At the r2SCAN+rVV10 level, EtCpH adsorbed on α-cristobalite SiO2(101) with 4.9 single silanols per nm² (non-dissociative adsorption, θ = 0.61 nm⁻²) shows a deformation energy of the surface of 0.13 eV, a deformation energy of the adsorbate of 0.01 eV, an interaction energy of the deformed adsorbate and surface of -0.87 eV and a nonlocal dispersion term of the adsorption energy of -0.32 eV.